m-ZrO2 by r²SCAN → conduction-band effective mass 1.47 m_e
CdF2, 2D form, uniaxial ε = +0.8% along the shortest lattice translation by PBEsol → conduction-band effective mass 0.56 m_e
Cd3Zn3S5Se [Cm] by PBEsol → conduction-band effective mass 0.13 m_e
4H diamond (C) [P63/mmc] by PBE → conduction-band effective mass 0.52 m_e; vs observed: C (diamond, Fd-3m): electron mass = 0.386 m_e (single crystal, conductivity, time-resolved cyclotron resonance)
NaLiNb2O6 [R3], -1.2% biaxial strain in the (0001) plane by PBEsol (remark: doubtful) → conduction-band effective mass 1.43 m_e
Mg3F2Br4 [I4/mmm], (001) biaxial strain, ε = +2.4% by PBEsol → conduction-band effective mass 0.37 m_e
CsKHCl [P4mm] by PBEsol → conduction-band effective mass 0.84 m_e
LaPb2TaO6 [C2/m], +2.4% biaxial strain in the (001) plane by r²SCAN → conduction-band effective mass 0.37 m_e
InGaAl4N6 [P3m1], +0.8% biaxial strain in the (11-20) plane by PBEsol → conduction-band effective mass 0.29 m_e
ordered Al0.25In0.75N [P-43m] by r²SCAN → conduction-band effective mass 0.10 m_e
ordered Sn0.5Ge0.5S0.5Se0.5 [Pm], (001) biaxial strain, ε = +3% by rVV10 → conduction-band effective mass 0.29 m_e
ordered PbHf0.5Ti0.5O3 [R3m] by PBEsol+U (remark: doubtful) → conduction-band effective mass 0.29 m_e
LaYAl2O6 [I-42m], +0.8% uniaxial strain along [100] by PBEsol → conduction-band effective mass 0.64 m_e
Ti2N2O [Cmc21] by LDA → conduction-band effective mass 0.93 m_e
PbZrO3 [Amm2], +2% uniaxial strain parallel to [010] by PBEsol → conduction-band effective mass 0.33 m_e
ordered In0.4Al0.6P0.6As0.4 [R3m] by SCAN → conduction-band effective mass 0.36 m_e
CsScCl4 [P42/nmc], (001)-plane biaxial strain: +2%, cell clamped out of plane by rev-vdW-DF2 (remark: doubtful) → conduction-band effective mass 4.42 m_e
B2NP [P-6m2] by PBE+D3(BJ) → conduction-band effective mass 0.28 m_e
Ca2BiNbO6 [I4/m], using the Sr2BiNbO6 cell parameters by TPSS → conduction-band effective mass 0.64 m_e
CsRbZrF6 [P-3m1], +0.75% uniaxial strain parallel to [1-100] by r²SCAN (remark: doubtful) → conduction-band effective mass 4.36 m_e
ordered In0.4Ga0.4Al0.2P [R3m], (0001) biaxial strain, ε = -3.6% by r2SCAN+rVV10 → conduction-band effective mass 0.35 m_e
cubic SrTiO3 [Pm-3m], at p = 3 GPa by PW91 → conduction-band effective mass 0.54 m_e; vs observed: SrTiO3 (Pm-3m): electron mass = 1.3 m_e (density-of-states, degenerate n-type, Schottky barrier tunnelling)
BaPbZrHfO6 [Pmm2] by PBEsol → conduction-band effective mass 0.57 m_e
InScNP [P3m1] by PBEsol → conduction-band effective mass 0.88 m_e